1. dissociation of adsorbed CH2CH into adsorbed C2H2 and H on Rh(100): harmonic transition-state theory on RPBE//rev-vdW-DF2 log10 kf(200 °C) in s⁻¹ 12.5, log10 kf(300 °C) in s⁻¹ 12.6, log10 kf(400 °C) in s⁻¹ 12.7, common logarithm of the rate constant of the back reaction in s⁻¹ per site, at 300 °C and unit coverages 6.8